Calculated properties

[ωB97M-V//ωB97X-D3(BJ)] gas-phase dissociation CH2=CHCN⁺ → CH2CCN + H⁺, parent molecule: acrylonitrile (remark: not checked against measurements): reaction energy for dissociation at 0 K = 7.33 eV
[ωB97M-V//ωB97X-D3(BJ)] gas-phase dissociation PEt2⁺ → PEt⁺ + C2H5 (remark: not checked against measurements): reaction energy for dissociation at 0 K = 3.53 eV
[ωB97M-V//ωB97X-D3(BJ)] the gas-phase dissociation TaOF3⁻ → TaF3 + O⁻ (remark: not checked against measurements): reaction energy for dissociation at 0 K = 7.26 eV
[ωB97M-V//ωB97X-D3(BJ)] gas-phase dissociation LaCl2(NHMe)⁺ → LaCl2 + NHMe⁺ (rearranged) (remark: not checked against measurements): reaction energy for dissociation at 0 K = 1.95 eV
[ωB97M-V//ωB97X-D3(BJ)] gas-phase dissociation Zr(OEt)4⁻ → Zr(OEt)3⁻ + OEt (remark: not checked against measurements; a structure keeps a stray imaginary mode; the ion is at best metastable): reaction energy for dissociation at 0 K = 4.07 eV
[ωB97M-V//ωB97X-D3(BJ)] gas-phase dissociation InMe(vinyl)⁺ → In(vinyl)⁺ + CH3 (remark: not checked against measurements): reaction energy for dissociation at 0 K = 2.72 eV
[ωB97M-V//ωB97X-D3(BJ)] GaI⁻ formation by gas-phase elimination of atomic O from GaOI⁻ (remark: not checked against measurements): reaction energy for dissociation at 0 K = 4.51 eV
[ωB97M-V//ωB97X-D3(BJ)] cleavage of free TiCl3(OH)⁺ into TiCl3 and OH with the charge remaining on TiCl3 (remark: not checked against measurements): reaction energy for dissociation at 0 K = 2.42 eV
[ωB97M-V//ωB97X-D3(BJ)] SeI⁻ formation by gas-phase elimination of atomic H from SeHI⁻ (remark: not checked against measurements): reaction energy for dissociation at 0 K = 2.41 eV
[ωB97M-V//ωB97X-D3(BJ)] gas-phase dissociation MoO2Cl2(NHMe2)⁻ → MoOCl2(NHMe2) + O⁻ (remark: not checked against measurements; a ground state's spin is unsure): reaction energy for dissociation at 0 K = 6.16 eV
[ωB97M-V//ωB97X-D3(BJ)] the gas-phase dissociation OCH2CF3⁻ → CF3CHO⁻ + H, parent molecule: 2,2,2-trifluoroethoxyl radical (remark: not checked against measurements): reaction energy for dissociation at 0 K = 3.02 eV
[ωB97M-V//ωB97X-D3(BJ)] fragmentation of gaseous YF3⁺ to YF2⁺ and a neutral F atom (remark: not checked against measurements): reaction energy for dissociation at 0 K = 0.80 eV